r2SCAN+U gives orthorhombic Fe1 In11 Mo12 O48 (Cmmm) a formation energy from the elements of -1.95 eV per atom.

Measurements on Sb (amorphous, IV, explosive) find a formation enthalpy of 2.54 kcal/mol (298 K, relative to crystalline Sb III). DFT (r2SCAN) predicts that rhombohedral Sb has a formation energy from the elements of 0.00 eV per atom.